Computed values

Hf2CSi (Pmmn) was studied in DFT-PBE, where its electronic DOS in a window of about ±0.2 eV centered on the Fermi energy equals 0.267 states/eV per atom.
In2Ga2AsSb3 (Imm2) (at 0.5 GPa) was studied in TPSS, where its electronic DOS in a window of about ±0.2 eV centered on the Fermi energy equals 0.475 states/eV per atom.
Within DFT-PBEsol, L12 PtPd3 (Pm-3m, No. 221) is found to have an electronic DOS in a window of about ±0.2 eV centered on the Fermi energy of 1.891 states/eV per atom and a mean magnitude of the group velocity on the Fermi surface of 2.811 10⁵ m/s.
FeMnTe2 (P-3m1, No. 164) ((0001) in-plane biaxial strain of -1%) was studied in DFT-PBEsol, where its electronic DOS in a window of about ±0.2 eV centered on the Fermi energy equals 0.618 states/eV per atom, its spin polarization around the Fermi energy equals -2.33 %, its maximum spin magnetic moment on a single atom equals 3.383 μ_B, its strain-induced change in total energy equals 1.976 meV/atom and its average in-plane stress (tensile positive) equals -1.551 GPa.
C15 Al2Sc was studied in vdW-DF-cx, where its electronic DOS in a window of about ±0.2 eV centered on the Fermi energy equals 0.604 states/eV per atom.
Within DFT-PBE, AlTaAs (C2, No. 5) is found to have an electronic DOS in a window of about ±0.2 eV centered on the Fermi energy of 0.482 states/eV per atom.
Within DFT-PBE, Cd3PAs (Cmme) is found to have an electronic DOS in a window of about ±0.2 eV centered on the Fermi energy of 0.198 states/eV per atom.
WTaC2 (Pmm2, No. 25) ((001) in-plane biaxial strain of +2%) was studied in rSCAN, where its electronic DOS in a window of about ±0.2 eV centered on the Fermi energy equals 0.616 states/eV per atom and its mean magnitude of the group velocity on the Fermi surface equals 3.737 10⁵ m/s.